* rock-salt ScS(110) surface (Fm-3m), film 10.9 angstroms in thickness: DFT (r2SCAN) WF 2.9 eV
* orthorhombic BaPbTi2O6 (Imm2): r²SCAN+rVV10 formation energy -3.0 eV per atom
* monoclinic CrMoO6 (Pm): GW (G₀W₀@PBE) calculated band gap E_g 4.1 eV
* MgCu2-type ScNi2, Hf_Sc, dopant: Hf, 25%: WC (remark: doubtful: the average over energy may be far from the value at the Fermi level itself, and can even change the other way) density of electronic states g(E) within roughly 0.4 eV on either side of the Fermi level 0.755 states/eV per atom
* pyrite CuS2(001) surface, film 5.7 angstroms in thickness: DFT (LDA) nearest-neighbor distance averaged over all atoms 2.142 Å, distance between the top and bottom atomic planes of the slab 4.041 Å, separation of the closest pair of atoms 2.056 Å
* Sc2Sb2SeS2Te3, 2D sheet: DFT (PBEsol) calculated band gap E_g 0.8 eV
* InN(11-20) surface, film 5.4 angstroms in thickness: HSEsol EA 4.8 eV; vs expt.: InN (P63mc): electron affinity = 5.8 eV (approximate value)
* trigonal AlIn2B3N6 (P31m): DFT (PBEsol) highest Γ-point phonon frequency of the simulation cell 1093 cm-1, hole effective mass (harmonic mean over directions) 0.663 m₀
* rhombohedral LiCa3MgB3N6 (R-3m): DFT (r2SCAN) calculated band gap E_g 2.6 eV
* Si3C (P3m1), (11-20) surface, 5.1 Å film: PBE+D3(BJ) density of electronic states g(E) within roughly 0.2 eV on either side of the Fermi level 0.500 states/eV per atom
* BaCaSn2O6 (Fm-3m): DFT (PBEsol) ρ 6.261 g/cm^3, nearest-neighbor distance averaged over all atoms 2.207 Å, cell length a 8.153 Å, mean separation ⟨d⟩ between barium and its 12 closest neighbors 2.882 Å, mean separation ⟨d⟩ between calcium and its 12 closest neighbors 2.882 Å
* FeTeS (Pmn21), (100) surface, 7.2 Å film: DFT (PBEsol) (remark: doubtful) WF 4.9 eV
* MgO (Pm-3n), (001) surface, 9.4 Å film: DFT (PBE) EA 3.7 eV; vs expt.: MgO (Fm-3m): electron affinity = 0.85 eV
* rhombohedral Ta2MoN3 (R32): DFT (PBE) cell volume per atom 11 A^3/atom
* AuBr (P42/ncm), sheet, 2 layers: MS2 electron band mass 0.84 m₀
* LiF, S_F, 1 of 27 replaced: vdW-DF2 substitution energy 7.5 eV
* rutile GeO2(001) surface, film 4.3 angstroms in thickness: DFT (r2SCAN) EA 6.2 eV
* CuAl2-type AgIn2(101) surface, film 6.6 angstroms in thickness: PW91 density of electronic states g(E) within roughly 0.2 eV on either side of the Fermi level 0.493 states/eV per atom
* FeB-type TiSi(010) surface (Pnma), film 5.4 angstroms in thickness: RPBE (remark: doubtful: it includes the strain energy of another functional's geometry) surface energy γ 1.7 J/m^2
* AuGaAl, (110) film, about 11 Å thick, with Mg for the outermost Al: r²SCAN+rVV10 WF 4.3 eV
* tetragonal YPbPSe(110) surface (P4/mmm), film 5.9 angstroms in thickness: DFT (PBE) EA 3.0 eV
* orthorhombic HfTa2C3(001) surface (Cmcm), film 6.7 angstroms in thickness: rev-vdW-DF2 WF 3.6 eV
* monoclinic In2Ga2AlAs5 (Cm), Sn_In (site 1 of 2), 1 of 6 replaced: DFT (LDA) (remark: doubtful: it includes the strain energy of another functional's geometry) substitution energy 0.7 eV
* orthorhombic NbVP2 (Imm2): DFT (PBE) min. optical phonon freq. at Γ (imag. as negative) 192.0 cm-1
* Mo, W_Mo, dopant: W, 6.25%: DFT (r2SCAN) density of electronic states g(E) within roughly 0.4 eV on either side of the Fermi level 0.614 states/eV per atom
* cubic Mg3ZnO4 (Pm-3m), V_Mg[0], 32-atom supercell, elemental reference states: DFT (PBEsol) defect formation energy 7.6 eV
* Cr (Im-3m), (110) surface, 10.0 Å film: optB88-vdW (remark: doubtful: it includes the strain energy of another functional's geometry) surface energy γ 3.4 J/m^2; vs expt.: Cr (bcc, Im-3m): mean surface energy = 2.2 J/m²
* monoclinic Ag2CO3(001) surface, film 10.0 angstroms in thickness: LAK ionization potential (IP) 6.4 eV
* orthorhombic RuIrO4(010) surface (Cmmm), film 12.6 angstroms in thickness: DFT (r2SCAN) density of electronic states g(E) within roughly 0.2 eV on either side of the Fermi level 0.537 states/eV per atom
* hexagonal FeTe(11-20) surface (P63/mmc), film 6.0 angstroms in thickness: DFT (PBEsol) surface energy γ 1.0 J/m^2
* TaMo, (010) film, about 14 Å thick ({110} on the underlying cubic axes): DFT (PBEsol) WF 4.7 eV
* monoclinic GaAl(010) surface (Cm), film 5.9 angstroms in thickness: DFT (PBEsol) nearest-neighbor distance averaged over all atoms 2.753 Å, distance between the top and bottom atomic planes of the slab 4.749 Å, separation of the closest pair of atoms 2.719 Å